Calculated properties

Compound & Symmetry & Theory & Lowest optical phonon at Γ (negative if imaginary) by a learned potential [cm⁻¹] & Highest phonon at Γ without the LO shift by a learned potential [cm⁻¹] & Lowest phonon among the waves that double the cell (negative if imaginary) by a learned potential [cm⁻¹] & Most imaginary phonon (negative, or 0 if there is none) by a learned potential [cm⁻¹] & Top of the phonon spectrum by a learned potential [cm⁻¹] \\
\hline
sodium gallium sulfide NaGaS2 & C2/c & a learned potential, harmonic, on a structure that the potential relaxed and DFT didn't & -48 & 414 & -48 & -48 & 423 \\